compound  space group  case  method  surface energy [J/m²]
zinc manganese chromium sulfide (ZnMnCrS4)  Imma  (101) face, top layer a half-occupied layer of Mn, then Zn  r2SCAN meta-GGA  0.63